Calculated properties

Calculations on berlinite (AlO₄P) (+0.8% (0001) biaxial strain) with CHGNet 0.3.0+D3(BJ) (machine-learned potential) yield a strain energy per atom of 0.230 meV/atom and an avg. in-plane stress (+ = tension) of 0.353 GPa. Calculations on KLaBiTaO6 (P4mm) with MACE-MPA-0 (machine-learned potential) yield an E_form of -2.60 eV atom⁻¹. Calculations on rhombohedral CoNiSi₂V₂ (R3m) with GGA-PBEsol yield a net spin moment of 0.13 μ_B/atom. With PET-OMat-S (machine-learned potential), we obtain for tetragonal GdP₂Pd₂ (I4/mmm) a volume of 16.8 A^3/atom. Calculations on orthorhombic O₆Si₂Sn (C222) with GGA-PBE (remark: doubtful) yield a reciprocal of the direction-averaged inverse hole effective mass of 2.026 m_0. With vdW-DF-cx, we obtain for InAl2GaP3Sb (P1) an electron effective mass of 0.14 m_0. Calculations on Nb2W3C2N3 (P-6m2) (+1% biaxial strain in the (0001) plane) with r²SCAN yield a volume of 10.8 A^3/atom. With SevenNet-0 (machine-learned potential), we obtain for rhombohedral FeO₆RuSc₂ (R3) a C44 of 58.43 GPa, a VRH Poisson's ratio of 0.349, a longitudinal sound speed in the polycrystalline material of 6.510 km/s, a polycrystalline shear wave velocity of 3.136 km/s and a Debye temperature from elastic constants of 467.0 K.